Calculated properties

| Formula | Symmetry | Case | Theory | Remark | Result |
|---|---|---|---|---|---|
| 3R-MoSe2 | R3m | -1% uniaxial strain along [11-20] | rVV10 | - | lowest optical phonon at the zone centre (negative if imaginary) 157.9 cm⁻¹ |
| Mg-Ga compound MgGa2 | P6/mmm, No. 191 | - | PET-OMat-S (machine-learned potential) | - | lowest optical phonon at the zone centre (negative if imaginary) 65.68 cm⁻¹ |
| NaB2NbO6 | R-3, No. 148 | - | DFT (PBEsol) | - | lowest optical phonon at the zone centre (negative if imaginary) 144.9 cm⁻¹; mean electronic relative permittivity 3.834; long-wavelength refractive index (mean over directions) 1.958; birefringence (extraordinary less ordinary index) -0.361 |
| HfPtS2Se2 | C2/m, No. 12 | - | rVV10 | - | lowest optical phonon at the zone centre (negative if imaginary) -77.83 cm⁻¹ |
| titanium iron oxide TiFeO3 | Amm2, No. 38 | - | DFT (r2SCAN) | doubtful: the run may have ended in a false, metastable or unconverged electronic or spin state | lowest optical phonon at the zone centre (negative if imaginary) 102.6 cm⁻¹ |
| Sc-Zr-Mo compound ScZrMo4 | F-43m, No. 216 | - | DFT (PBEsol) | - | lowest optical phonon at the zone centre (negative if imaginary) 173.0 cm⁻¹; electron-phonon coupling constant λ 0.396; electrons' mean free path at 300 K 6.651 nm |
| K4ZnSb2 | R-3m | -1% biaxial strain in the (10-10) plane | hybrid DFT (HSE06) | - | lowest optical phonon at the zone centre (negative if imaginary) 24.20 cm⁻¹ |
| Hf-Sc-Zn compound Hf3Sc2Zn | P4/mmm, No. 123 | - | DFT (PBEsol) | - | lowest optical phonon at the zone centre (negative if imaginary) 52.87 cm⁻¹ |
| tin zinc oxide Sn3ZnO4 | Amm2, No. 38 | - | rVV10 | - | lowest optical phonon at the zone centre (negative if imaginary) 67.09 cm⁻¹ |
| V-Mo compound VMo2 | I4/mmm, No. 139 | - | BEEF-vdW | - | lowest optical phonon at the zone centre (negative if imaginary) 199.3 cm⁻¹ |
| K2MgC2O6 | R-3m, No. 166 | - | DFT (r2SCAN) | - | lowest optical phonon at the zone centre (negative if imaginary) 83.80 cm⁻¹ |
| Lu-Nb-Al compound LuNbAl4 | F-43m, No. 216 | - | hybrid DFT (HSE06) | - | lowest optical phonon at the zone centre (negative if imaginary) 132.9 cm⁻¹ |